{"compound": "Cl/Si(100)-(2×1) (1 ML, one Cl per dimer atom)", "system": "O atom (in C3H6O2; bonded to H and C) of reacted EtCOOH (inserted into a surface Si-Si bond), coverage 0.85 per nm²", "method": "r²SCAN ΔSCF on r²SCAN+rVV10 geometries", "remark": "other products may be lower", "O 1s core-electron binding energy (CEBE) from the adsorbate-free substrate's vacuum level on a scale anchored to one measured line [eV]": 538.29}
{"compound": "MoCl4 adsorbed on Mo(110) with a precoverage of 7.1 NH nm⁻²", "system": "1.12 nm² cell", "method": "rev-vdW-DF2", "remark": "the layer rearranges into a higher form than its reference, and a lower one may exist; it may split as it lands; the layer has a lower arrangement that the search missed; the search may have missed a lower arrangement of the layer", "Bader charge on the adsorbate (net) [e]": -1.48, "adsorption-induced work function change [eV]": 0.97, "highest harmonic vibrational frequency of the adsorbate [cm-1]": 328}
{"compound": "amorphous In-Ga-Zn oxide (In:Ga:Zn = 3:1:2)", "system": "H atom (of a hydroxyl; nearest O at 0.977 and 3.05 Å; its O has Ga at 1.89 Å (which has 4 O), In at 2.13 Å (5 O)) at interstitial H (charge -1; as a hydroxyl; nearest metals Ga at 2.4 Å, In at 2.6 Å, In at 2.7 Å, Zn at 3.3 Å and In at 3.6 Å)", "method": "DFT (r2SCAN)", "remark": "such values missed their lab check, which had only other elements; a learned potential made the glass; it may ionize in a larger cell; metals trap two of the electrons, and in HSE06 such forms are almost never as stable as charge +1", "electric quadrupole coupling constant C_Q of the ²H nucleus [MHz]": 0.267, "η (EFG)": 0.10}
{"compound": "β-Si3N4(0001) surface terminated with 6.0 OH nm⁻² and 6.0 NH nm⁻²", "system": "reaction O-H* + HfCl4 → O-HfCl3* + HCl, 1.50 nm² cell", "method": "HSE06-D3(BJ)//r²SCAN+rVV10", "remark": "not checked against measurements; the slab has a lower form", "energy of the adsorbed products relative to the separated reactants [eV]": -0.22, "reaction energy to the fully separated products, referenced to the separated reactants [eV]": 0.17, "net reaction energy with reactants and products at infinite separation and the surface annealed [eV]": -0.26, "reaction energy for desorption of the gaseous product [eV]": 0.40}